First-principles data

| formula | symmetry | system | functional | remark | substitution energy [eV] |
|---|---|---|---|---|---|
| ScGeSbTe4 | R3m, rhombohedral | In-for-Ge substitution (InGe), 1 out of 4 | SevenNet-l3i5 (machine-learned potential) | doubtful: it includes the strain energy of another functional's geometry | -0.43 |
| α-Si3N4 | P31c, trigonal | Ge-for-N substitution (GeN) (site 2 of 4), 1 out of 16 | PBE | doubtful: it includes the strain energy of another functional's geometry | 6.74 |
| TiNbCo4 | F-43m | Ni substituting for Co, 1 in 16 | r2SCAN+rVV10 | doubtful: it includes the strain energy of another functional's geometry | 0.02 |
| Ga2NAs | R3m | Sn substituting for N, 1 in 7 | PBEsol | - | 0.27 |